First-principles data

* F-43m AlP containing 7.6×10²⁰ cm⁻³ of C_P defects (3.12% of P sites), regularly spaced neutral dopants, constrained to the pristine r2SCAN cell, no SO coupling: TASK on r2SCAN geometries (remark: not checked against measurements) Fermi level depth below the valence band maximum (undoped host, rigid-band approximation, same hole concentration) 0.132 eV, DOS at the Fermi level in the rigid-band approximation (undoped host, same hole density) 8.3e+21 per eV per cm³
* a shorted capacitor of wurtzite Al0.67Sc0.33N (0001) between Ti-ended TiN(111) electrodes, 8 cation planes thick, ordered alloy with zigzag chains of the rarer cation, rock-salt TiN strained to fit the film, abrupt single-domain model, with 1 N removed and 1 O added for each outermost cation at its top interface: LDA on r2SCAN+rVV10 geometries (remark: not checked against measurements; the electrode is strained by up to 5.6%) energy difference between polarization states (up minus down) -1.13 J/m²
* a-In-Zn-O (cation ratio In:Zn = 5:1), In atom (neighbours O at 2.07, 2.08, 2.35 and 2.41 Å; H at 1.81 Å; nearest metal In at 3.22 Å; 1.81 Å from the defect) at an O vacancy with one H 2.8 Å away (charge -1; as H on metal; the missing O was bonded to 2 In and 1 Zn; the metals nearest to the vacant site are In at 1.8 Å, Zn at 1.9 Å, In at 2.5 Å, Zn at 2.7 Å and In at 3.6 Å): HSE06 on r2SCAN geometries (remark: such values missed their lab check, which had only other elements; a learned potential made the glass; it may ionize in a larger cell; metals trap two of the electrons, and in HSE06 such forms are almost never as stable as charge +1) C_Q(¹¹⁵In) 359 MHz, electric field gradient asymmetry parameter 0.37
* Ga2O3 with an amorphous structure, O atom (bonded to 3 Ga at 1.83 to 2.01 Å) (the 4th highest in coupling of 5 such), sample 6, generated by quenching, no defect introduced: LAK on r2SCAN geometries (remark: such values missed their lab check; a learned potential made the glass) nuclear quadrupole coupling constant C_Q of ¹⁷O 4.65 MHz
* cubic yttrium oxide, Fe_Y, Y site, CN = 6 (O), d_avg = 2.28 Å, M = 4 μB (q = +1), 5 μB (q = 0): DFT (r2SCAN) (remark: the host also self-traps holes; from an extrapolated curve; such barriers missed their lab check, and real ones can be far lower) classical thermal barrier for hole capture from the 1D configuration-coordinate model, starting charge state 0 0.01 eV, hole capture barrier from Marcus theory (initial charge state 0) 0.03 eV
* monoclinic HfO2(001) on amorphous SiO2, O atom (bonded to 1 Si at 1.64 Å and 2 Hf at 2.17 to 2.27 Å; 2.1 Å from the defect's centre; 0.1 Å into the monoclinic HfO2 from the interface) at an O vacancy (charge +2; 0.7 Å into the monoclinic HfO2 from the interface) in a stack: r2SCAN ΔSCF on HSE06 geometries (remark: atoms' shifts narrowly missed their lab check; one small model of the interface) O 1s XPS peak shift on the binding-energy scale, measured from the mean position inside the defect-free monoclinic-phase HfO2 2.02 eV
* bare (100)-oriented TiN surface, one impact of a neutral 50 eV Ar atom, normal incidence, on a line 1.08 Å from N at the top and 1.12 Å from Ti 0.2 Å below the top, slab at 0 K, depth measured down from the highest host atom, negative above it: r2SCAN molecular dynamics (remark: one trajectory, not a mean) E_kin,proj(t = 0.8 fs) 50.03 eV, E_kin,proj(t = 5 fs) 50.01 eV, E_kin,proj(t = 9.2 fs) 49.81 eV, E_kin,proj(t = 13.4 fs) 48.22 eV, E_kin,proj(t = 17.8 fs) 40.37 eV, E_kin,proj(t = 22.9 fs) 20.91 eV
* Sc_Ti at the 180° domain wall parallel to (100) in the tetragonal phase of BaTiO3, under SrTiO3 epitaxial constraint on a and b, charge state -1, defect at (0.5, 0.5, 0.5) in paraelectric-cell coordinates, wall area per defect 65 Å², wall advancing as a flat plane: LDA on r2SCAN+rVV10 geometries (remark: not checked against measurements; uncorrected for its images' field, which can attract the wall; may not be converged with the cell's length) E_b (wall step through the defect, easier direction) 0.186 eV, E_a for the wall step through the defect, harder direction 0.186 eV, highest overall energy barrier for domain-wall motion past the defect in the easier direction 0.409 eV, overall migration barrier of the domain wall past the defect in the harder direction 0.410 eV
* bare Pd(111) slab, O atom (bonded to H and C) of intact adsorbed acetic acid, surface coverage 0.95 nm⁻²: r2SCAN ΔSCF on r2SCAN+rVV10 geometries (remark: not checked against measurements) O 1s CLS with the bare substrate's work function added, vs. gaseous AcOH (O site bonded to H and C) -1.85 eV, initial-state part of the O 1s shift (relative to O bonded to H and C in gaseous AcOH, after adding the adsorbate-free surface's work function) 1.11 eV, final-state (screening) part of the O 1s shift (relative to O bonded to H and C in gaseous AcOH, after adding the adsorbate-free surface's work function) -2.96 eV
* wurtzite gallium nitride, Li_Ga-In_Ga associate, charge -1, spin 1/2, about Cs symmetry, nucleus: N with 4 Ga at 1.95 to 1.96 Å, 2.98 Å from the atom with the most spin, mean of 2 alike: hybrid DFT (HSE06) principal component of A(¹⁴N) with the smallest absolute value 1.59 MHz, ¹⁴N HFC principal value A_ii (second largest in magnitude) 1.63 MHz, ¹⁴N HFC tensor principal value of greatest magnitude 9.18 MHz, core polarisation term of the ¹⁴N isotropic HFCC -2.42 MHz
* dissociation of adsorbed HI into adsorbed H and I on Ir(111) with 7.8 preadsorbed CO per nm², 1.03 nm² of surface per periodic cell: RPBE//rev-vdW-DF2 (remark: the layer rearranges into a higher form than its reference, and a lower one may exist; the saddle is mainly another motion than the bond's breaking) transition-state energy relative to the separately adsorbed products 1.63 eV
* hydrogen interstitial (H_i) in amorphous In-Si oxide with In:Si = 5:1, 155-atom supercell, sample 3: DFT (r2SCAN) (remark: a learned potential made the glass; the activation energy is too high, to judge by measurements on In-Ga-Zn oxides) migration energy for long-range transport measured from the global-minimum site, charge state +1 1.53 eV